Within r²SCAN+rVV10, one triplet O2 molecule in SiO2 (amorphous, low density) (at one cell's lowest site, centred 3.03 Å from the nearest atom of the undisturbed glass, closest contact O to O 3.07 Å) (remark: not checked against measurements; the glass is a bond-switching model; the search can miss sites where the gas takes an electron or reacts) is found to have an E_sol (vs. free gas, < 0 if bound) of -0.29 eV and a ZPE correction to E_sol of 0.02 eV.
Within r2SCAN, substitutional Rh on the Ti site in orthorhombic titanium disilicide [Fddd] (rich limits set by the pure elements or spontaneous vacancies, ignoring other compounds) (remark: not checked against measurements) is found to have a defect formation energy of dissolved Rh, Ti-rich chemical potentials, bulk Rh reference of 0.64 eV and a defect formation energy of dissolved Rh, Si-rich chemical potentials, bulk Rh reference of -0.95 eV.